First-principles data

TiTaN2 (space group I41/amd), Ge on N's site, an ordered alloy by optB86b-vdW on r2SCAN geometries (remark: not checked against measurements) → solution energy of Ge relative to bulk Ge and N2 6.59 eV
Ru(0001) surface with a (2×2) overlayer of O in hcp hollows at 0.25 ML coverage, band of the rock of CH3 bonded to three Ru (the higher in wavenumber of 2 such; one mode per cell) at the reacting site after the step AlMe3 → AlMe2* + Me*, in-plane cell area of 1.0 nm² by rev-vdW-DF2 (remark: not checked against measurements; the product may have lower forms) → per-cell infrared absorption intensity for light polarized normal to the surface 0.2 km/mol
dysprosium oxide (Dy2O3) (space group No. 206), hydrogen interstitial (H_i), each chemical potential set to the energy per atom of the pure element by rev-vdW-DF2 with HSE06 band edges (remark: a lower state may be missing; the guest's 4f shell is frozen; not checked against measurements) → energy of defect formation with the Fermi level at the gap centre 0.12 eV
MoO2Br2(ads) → MoO2Br(ads) + Br(ads) on Mo(110) at an Al precoverage of 14.3 nm⁻², in-plane cell area 1.12 nm² by harmonic transition-state theory on r2SCAN+rVV10//rev-vdW-DF2 (remark: the same calculation in rev-vdW-DF2 missed its lab check on clean surfaces' barriers; an adsorbed state may be short-lived; it may split as it lands; may be too fast, as any rise to the separated fragments isn't counted) → log10 of the forward rate coefficient in s⁻¹ at 200 °C 5.9, log10 of the forward rate coefficient in s⁻¹ at 300 °C 7.1, log10 of the forward rate coefficient in s⁻¹ at 400 °C 7.9
second transition state in the aqueous cleavage of the Si-Si bond of SiF-Si at a corner of a ten-atom cage cut from silicon and capped with H, as on a (111) face (a cluster model of silicon) by NH2O⁻, 3 further explicit waters, etchant at 1 mol/L, associative path; at this point: Si-O forms and Si-Si breaks by B3LYP-D4/C-PCM → d(Si–Si) for the bond to the leaving group 4.700 Å, imag. freq. (abs. value) 49 cm^-1, internuclear distance of the nascent Si–O bond 3.063 Å, bond angle between the attacking and departing groups 45 degrees
the reaction Ni(Me-amd)2* → Ni(CH3NC(CH3)NCH2)(Me-amd)* + H* on Al/Ni-terminated NiAl(110) precovered with 5.5 C2H5 per nm², 1.64 nm² cell, Me-amd: N,N'-dimethylacetamidinate by harmonic transition-state theory on rev-vdW-DF2 (remark: this method missed its lab check on clean surfaces' barriers; the layer rearranges into a lower form than its reference; the barrier may be far too high, as the path may not begin at the reactant's lowest pose; counts from the reactant's rearranged layer; the top may be too high, as its layer is in a higher form than the reactant's; the search may have missed a lower arrangement of the layer; getting through the layer probably has a higher barrier; may be too fast, as any rise to the separated fragments isn't counted) → log10 of the forward rate coefficient in s⁻¹ at 200 °C -9.2, log10 of the forward rate coefficient in s⁻¹ at 300 °C -6.2, log10 of the forward rate coefficient in s⁻¹ at 400 °C -4.0
rhodium silicide (RhSi) (space group No. 62), cadmium at the rhodium position (CdRh) by r2SCAN → partial charge on cadmium from Bader analysis 0.25 e, Cd magnetic moment 0 μ_B, defect relaxation volume 8.4 Å3, minimum Cd-Si distance 2.55 Å, minimum Cd-Rh distance 2.78 Å
BN (space group No. 216), argon interstitial (Ar_i), lowest-energy structure on the migration pathway by PBEsol (remark: a rival form or path lies close; not checked against measurements) → defect relaxation volume for q = 0 18.8 Å3
gas-phase dissociative ionization e⁻ + LaH(iPr)2 → La(iPr)2 + H⁺ + 2 e⁻ by r2SCAN-D4//ωB97X-D3(BJ) (remark: not checked against measurements) → thermochemical threshold E_th(0 K) 16.48 eV
amorphous In-Zn oxide (In:Zn = 1:2), Zn atom (bonded to 5 O; 3.79 Å from the defect) at an O vacancy (charge +2; the missing O was bonded to 2 In and 2 Zn; nearest metals Zn at 2.1 Å, Zn at 2.3 Å, In at 2.4 Å, In at 2.4 Å and Zn at 2.8 Å) by r2SCAN (remark: not checked against measurements; a learned potential made the glass; includes a lasting rearrangement of the glass; without the cell's charged background, about 0.2 eV higher per unit of positive charge; with the core hole its sign may differ) → Zn 1s binding energy shift without final-state effects, relative to the Zn average in the defect-free film -0.19 eV, initial-state ΔBE(Zn 1s) vs. the same atom without the defect 0.05 eV
α-cristobalite SiO2(101) with 4.9 single Si-OH groups per nm², reaction O-Mn(iPr-amd)* + H2S → O-Mn(SH)* + HiPr-amd (co-reactant's ligand exchange; following O-H* + Mn(iPr-amd)2 → O-Mn(iPr-amd)* + HiPr-amd; the grafted Mn is bonded to one O and one OH of the surface; iPr-amd = N,N'-diisopropylacetamidinato), A = 1.63 nm² per surface cell by RPBE//r2SCAN+rVV10 (remark: r2SCAN+rVV10 missed its lab check on barriers; a barrierless path may exist; a lower path may exist) → transition-state energy relative to the adsorbed state 0.32 eV, transition-state energy relative to the separated reactants 0.22 eV, E_a,rev (from adsorbed products) 1.11 eV, energetic span of the reaction path, desorption included (largest rise from any state to a later one) 0.44 eV
Ta(CH3O)5 + N2H4 → Ta(NH2NH)(CH3O)4 + CH3OH (gas-phase protonolysis) by PW6B95-D3(BJ)//ωB97X-D3(BJ) (remark: the same calculation in ωB97M-V missed its lab check on transition metals' reaction enthalpies) → Δ_rH(298 K) 30.6 kJ mol⁻¹
clean Al(110) + 1.1 F/nm², recoil ejection of F from the surface, single trajectory, topmost F bonded to 1 surface Al atom and given 6.581 eV of kinetic energy along the outward normal, 0.90 nm² supercell, T = 0 K by r2SCAN molecular dynamics (remark: the fragment may still share charge with the slab where its flight was stopped) → elevation of F relative to its starting height at an elapsed time of 74.97 fs 3.56 Å
BiSbTe3 (space group P2/m), C on Sb's site, an ordered alloy, in the growth that favours it most, with chemical potentials relative to the elements of 0 eV for C and -0.33 eV for Sb by r2SCAN+rVV10 with HSE06 band edges (remark: an unsure finite-size correction; not checked against measurements) → formation energy E_f of the defect with charge +1 for a Fermi level at the top of the valence band 3.83 eV, formation energy E_f of the defect with charge 0 for a Fermi level at the top of the valence band 4.08 eV, formation energy E_f of the defect with charge -1 for a Fermi level at the top of the valence band 4.50 eV, energy of defect formation with the Fermi level at the gap centre 4.08 eV
clean m-HfO2(001), surface Hf atom (bonded to 6 O, and to O of the adsorbate; 1.2 Å below the adsorbate-free surface's top heavy atom) beside intact adsorbed CoCp(CO)2, surface concentration Γ = 0.95 nm⁻² by r2SCAN ΔSCF on r2SCAN+rVV10 geometries (remark: its lab check passed, but had no case like this; the surface is metastable, as it has a lower form; a bond of the surface opens; less sure for a transition metal in a compound) → initial-state Hf 4f7/2 chemical shift referenced to the substrate signal -0.19 eV
post-reaction complex of the gas-phase protolysis WBr4F + HF → WBr3F2 + HBr, calculated as a doublet by ωB97M-V//ωB97X-D3(BJ) (remark: not checked against measurements; strong spin-orbit coupling is left out) → enthalpy relative to the separated reactants at 298 K -58.3 kJ mol⁻¹
GaP (F-43m) with Sn on 6.25% of the Ga sites (1.5×10²¹ cm⁻³), periodic array of neutral dopants, at the undoped r2SCAN lattice, no spin-orbit coupling by TASK on r2SCAN geometries (remark: not checked against measurements; the sampled k-points may miss some valleys) → Fermi energy measured from the bottom of the conduction band in the dopant-free host with as many added electrons and a uniform neutralizing background 0.330 eV
Si(001)/SiO2 interface, model 2, Si dangling bond (backed by three Si, a model of the Pb1 centre) near the interface, 1.1 Å into the Si from interface 2, total charge 0, reaction: Si• + H2O → Si-OH + H by HISS + transition-state theory with a kT/h prefactor (remark: one path at one site in one model; the released atom ends up bonded, not free; not checked against measurements) → lg(k_f/s⁻¹), ZPE-corrected, at 125 °C 1.9, lg(k_f/s⁻¹), ZPE-corrected, at 400 °C 6.6, log10 of the ZPE-corrected reverse rate constant in s⁻¹ at 125 °C 2.5, log10 of the ZPE-corrected reverse rate constant in s⁻¹ at 400 °C 7.0
V_S + Cl near the interface of amorphous HfO2 on single-layer WS2, 1.5 Å from interface 1 in monolayer WS2 by HSE06+D3(BJ) (remark: one site in one model; includes a wider rearrangement of the stack; not checked against measurements) → chlorine binding energy (positive when bound, relative to the free atom) for a charge-conserving reaction at q = 0 3.34 eV
(0001) surface of α-Al2O3, hydroxylated with 15.3 bridging OH per nm², reaction O-H* + O-Y(OH)2* → (O)2Y(OH)* + H2O (condensation; following O-H* + YCp3 → O-Y(C5H5)2* + CpH and then O-Y(C5H5)2* + H2O → O-Y(C5H5)(OH)* + CpH and then O-Y(C5H5)(OH)* + H2O → O-Y(OH)2* + CpH; the grafted Y is bonded to one O and two OH of the surface), in-plane supercell area of 1.37 nm² by HSE06-D3(BJ)//r2SCAN+rVV10 (remark: not checked against measurements) → energy of the separated products relative to the initial state 1.51 eV, ΔE_rxn,sep at the best site found 1.07 eV, energy change to the adsorbed products, before desorption 0.61 eV, gaseous product desorption energy 0.91 eV
beta-Si3N4 (space group P63/m), interstitial H next to interstitial H, net spin 1 μB at charge -1 and 0 μB at charge -2, in a metastable form at charge -1 by HISS (remark: one charge is never the lowest (negative U); the pair isn't bound at some charges; such values missed their lab check) → E_em for electron capture at q = -1 (vertical, if radiative) 1.78 eV, E_opt (vertical), electron photoionization to the conduction band from charge -2 4.88 eV, vertical luminescence energy for valence-band hole capture, initial defect charge -2 1.75 eV, vertical photoionization energy for hole emission from charge state -1 4.84 eV
w-AlN, tantalum at the aluminum position (TaAl), spin-polarized, total moment 2 μB at charge state 0 and 3 μB at charge state -1 by DD-r2SCAN (remark: such values missed their lab check) → E_opt (vertical), electron photoionization to the conduction band from charge -1 2.20 eV, vertical luminescence energy for valence-band hole capture, initial defect charge -1 4.45 eV, vertical photoionization energy for hole emission from charge state 0 6.64 eV
amorphous 4:2:3 indium-gallium-zinc oxide, metal with a share of the trapped electrons at interstitial H (charge -1; with two electrons trapped on metals) by LAK ΔSCF on r2SCAN geometries (remark: not checked against measurements; a learned potential made the glass; without the cell's charged background, about 0.2 eV higher per unit of positive charge; most sites may ionize in a larger cell; some sites include a lasting rearrangement of the glass; most sites are probably less stable than at charge +1) → average In 3d binding energy shift for 30 sites occupied by In, with respect to the In average in the defect-free film -0.50 eV, lowest In 3d chemical shift from the mean indium binding energy in the defect-free film (30 sites where the atom is indium) -1.06 eV, In 3d core-level binding energy shift relative to the In average in the defect-free film (maximum over 30 sites where the atom is In) 0.10 eV, In 3d core-level shift (CLS) averaged over the 9 sites with 3 O as bonded neighbours and referenced to the mean In binding energy in the defect-free film -0.48 eV, In 3d core-level shift (CLS) averaged over the 16 sites with 4 O as bonded neighbours and referenced to the mean In binding energy in the defect-free film -0.51 eV
amorphous Ga-Zn oxide (Ga:Zn = 1:1), Zn atom (neighbours O at 1.88, 1.94, 2.03 and 2.12 Å; nearest metal Ga at 2.81 Å; 2.55 Å from the defect) at an O vacancy (charge +2; the missing O was bonded to 1 Ga and 2 Zn; nearest metals Zn at 2.5 Å, Zn at 2.5 Å, Ga at 2.8 Å, Ga at 3.1 Å and Ga at 3.4 Å) by r2SCAN (remark: such values missed their lab check; a learned potential made the glass; includes a lasting rearrangement of the glass) → ⁶⁷Zn C_Q 30.0 MHz, asymmetry η_Q of the quadrupole coupling tensor 0.58
AlCp adsorbed on Al-terminated Ni2Al3(10-11) by r2SCAN+rVV10//rev-vdW-DF2 (remark: the same calculation in rev-vdW-DF2 missed its lab check) → formation energy (against AlCp(g)) -1.94 eV, E_form (ref. Al(s), CH4(g), H2(g)) 5.81 eV
GaN (space group P63mc), interstitial F at the threading edge (a-type) dislocation, Burgers vector 1/3⟨11-20⟩, line along [0001], glide plane (1-100), core structure: 8 ring, one defect per 10.4 Å of line by HSE06 on r2SCAN geometries (remark: not checked against measurements) → thermodynamically stable defect charge state at the core, midgap Fermi level -1 e, thermodynamically stable defect charge state in bulk, midgap Fermi level -1 e, core-site defect level (+1/0) above bulk E_v 0.84 eV, core-site defect level (0/-1) above bulk E_v 1.28 eV, (+3/+2) transition level above the bulk valence band maximum for the defect in bulk material 0.51 eV, (+2/-1) transition level above the bulk valence band maximum for the defect in bulk material 0.94 eV
GaSb (F-43m) with Si on 6.25% of the Sb sites (1.1×10²¹ cm⁻³), periodic array of neutral dopants, at the undoped r2SCAN+rVV10 lattice, no spin-orbit coupling by LAK on r2SCAN geometries (remark: the same calculation in HSE06 missed its lab check) → calculated bandgap shift of the undoped host with the same number of holes and a uniform compensating background -0.010 eV, increase in the absorption threshold energy on adding the same number of holes to the undoped host in jellium 0.694 eV, m*_h,opt of the undoped host at matched carrier density with jellium compensation 0.356 m0, unscreened Drude plasma frequency of the pure host with equivalent jellium-compensated hole doping 2.06 eV
otherwise Cl-terminated Ge(001)-(2×1), reaction I* + H* → HI(g) (recombinative desorption) at the two atoms of one dimer (Ge-I and Sn-H), A = 2.56 nm² per surface cell by RPBE//r2SCAN+rVV10 (remark: not checked against measurements) → E_rxn to fully separated products 0.88 eV, energy of reaction to the adsorbed products (desorption not included) 0.69 eV, product desorption energy 0.19 eV
gas-phase dissociation CrO2(NMe2)2⁺ → CrO2(NMe2) + NMe2⁺ (rearranged) by ωB97M-V//ωB97X-D3(BJ) (remark: not checked against measurements; the double hybrid and the other functionals disagree; spin-contaminated) → dissociation energy (T = 0 K) 0.39 eV
zinc indium gallium oxide (ZnInGaO4) (space group No. 160), manganese at the zinc position (MnZn), ordered cell, q = +3, 2 unpaired spins, no phonon-electron scattering, n_def = 1e20 cm⁻³, 300 K, BTE-RTA by HSE06 (partly with r2SCAN force constants) + T-matrix and Boltzmann transport (remark: the same calculation in r2SCAN missed its lab check on dopants that give free carriers; the defect's scattering is probably a little low; leaves out scattering by the defect's spin or reorientation; the real, disordered material conducts heat much less well) → cut-off frequency below which phonon modes account for 50% of the lattice heat conduction 1.3 THz, MFP at the 50% point of the phonon thermal conductivity accumulation function 240 nm
adsorbate-free hexagonal La2O3(0001), O atom (in C5H7O2; bonded to C, and to 2 La of the surface) of reacted acetylacetone (enol) (split into C5H7O2 (on La) and H (on O)), surface concentration Γ = 0.83 nm⁻² by PBEsol ΔSCF on r2SCAN+rVV10 geometries (remark: its lab check passed, but had no case like this; other products may be lower; a little less sure, as it converged slowly) → O 1s BE (vs. E_vac of the adsorbate-free surface, one-point calibration to experiment) 536.19 eV
P substituting for Cl in free-standing monolayer BiOCl by dielectric-dependent range-separated hybrid r2SCAN (remark: a shallow level, mostly set by the cell's size; depends on the cell's size; one charge is never the lowest in HSE06 (negative U); such values missed their lab check) → ε(2+/+) − E_v 4.10 eV, E_c − ε(2+/+) 0.84 eV, defect level ε(+2/+1) with respect to the vacuum level -4.71 eV